Simulation summary

Q: What does HISS give for a monoclinic Bi$_{2}$ZnF$_{8}$(010) slab in C2/m (7.3-Å-thick slab)?
A: The conduction band minimum below the vacuum level is 2.59 eV.